- RuNb2Ti2 [R-3m]: r2SCAN ΔEf -0.2 eV atom⁻¹